Calculated properties

| Compound | Case | Functional | Remark | Result |
|---|---|---|---|---|
| monoclinic HfO2(010) between TiN(001) electrodes | added O atom (bonded to 5 Ti at 2.09 to 2.22 Å; 2.3 Å into the electrode from the electrode's outer plane) at interstitial O (2.3 Å into the electrode from the electrode's outer plane) in a stack | LAK ΔSCF on r2SCAN geometries | atoms' shifts narrowly missed their lab check; one small model of the interface; the stack has a lower, rebuilt form; includes a wider rearrangement of the stack; atoms move off their sites; the shift's zero is unsure by a few tenths of an eV; includes this model's interface dipole | O 1s core-level shift relative to the mean binding energy 3 to 5.5 Å from the metal in defect-free monoclinic HfO$_{2}$(010) -0.40 eV |
| silicon-rich a-SiN:H ([H] = 13 at.%, cell composition Si$_{52}$N$_{56}$H$_{16}$) | reaction Si-H + HCl → Si-Cl + H2 of one molecule with one Si-H bond, one 1.48 Å bond chosen as representative, whose attacked Si has 1 H, 2 N and 1 Si neighbours and whose leaving H has 1 Si | r2SCAN on r2SCAN+rVV10 geometries | barely checked against measurements; the glass is a bond-switching model; probably about 0.2 eV too low, to judge by coupled cluster on molecules; the highest of 2 saddles; a higher saddle may lie on the way | transition-state energy relative to the gas-phase molecule and pristine glass 1.84 eV; activation barrier ΔE‡ referenced to the molecule's most stable precursor state at the bond 1.03 eV |
| the reaction Si3H8* → SiH3SiHSiH3* + H* on Si-terminated tetragonal MoSi2(112) precovered with 8.1 Cl per nm² | 1.24 nm² cell | harmonic transition-state theory on r2SCAN+rVV10//rev-vdW-DF2 | the same calculation in rev-vdW-DF2 missed its lab check on clean surfaces' barriers; the surface itself rearranges; the layer has a lower arrangement that the search missed; the layer rearranges into a higher form than its reference, and a lower one may exist; may include a further rebuilding of the surface | 200 °C forward rate constant, log10(k/s⁻¹) -9.0; 300 °C forward rate constant, log10(k/s⁻¹) -5.4; 400 °C forward rate constant, log10(k/s⁻¹) -2.8 |
| HF-induced splitting of WO$_{2}$(OH)-OWO$_{2}$OH (WO$_{3}$ model cluster) at its W–O bond under aqueous conditions | 3 extra explicit H2O, [etchant] = 1 M, incoming ligand coordinates to the metal first | LC-ωPBE-D3(BJ)/SMD//B3LYP-D4 | this method missed its lab check; the change with temperature is unreliable; the metal has fewer neighbors than in many solids, so may react far more easily than its film; the metal may hold too few waters; ωB97M-V's barriers on metals are below measured ones; forms with a further bridge, which can be much lower, were left out | log10 of the Eyring rate constant per bond (s⁻¹) at 80 °C and 1 M etchant 5.1 |